Calculated properties

NaSnH (No. 11) | BEEF-vdW (remark: without LO-TO splitting) | maximum zone-center phonon frequency (no LO-TO splitting): 1341 cm^-1
MgCu5S5Se (P3m1) | SevenNet-l3i5 (machine-learned potential) (remark: without LO-TO splitting) | maximum zone-center phonon frequency (no LO-TO splitting): 358 cm^-1
InAl<sub>11</sub>O<sub>17</sub> (No. 194) | DFT (PBEsol) (remark: without LO-TO splitting) | maximum zone-center phonon frequency (no LO-TO splitting): 1029 cm^-1
ScHfNi<sub>4</sub>Al<sub>2</sub> (No. 187) | HSEsol (remark: without LO-TO splitting) | maximum zone-center phonon frequency (no LO-TO splitting): 363 cm^-1
Ti<sub>2</sub>FeCo (No. 123) | DFT (PBEsol) (remark: without LO-TO splitting) | maximum zone-center phonon frequency (no LO-TO splitting): 345 cm^-1
ordered PbZnS<sub>1.75</sub>Se<sub>0.25</sub> (No. 156) | MACE-MPA-0 (machine-learned potential) (remark: without LO-TO splitting) | maximum zone-center phonon frequency (no LO-TO splitting): 300 cm^-1
C<sub>16</sub>H<sub>6</sub>Cl<sub>2</sub>N<sub>4</sub> (No. 14) | HSE06+D3(BJ) (remark: without LO-TO splitting) | maximum zone-center phonon frequency (no LO-TO splitting): 3231 cm^-1
α-KrF<sub>2</sub> (No. 139), at 1 gigapascals | rVV10 (remark: without LO-TO splitting) | maximum zone-center phonon frequency (no LO-TO splitting): 471 cm^-1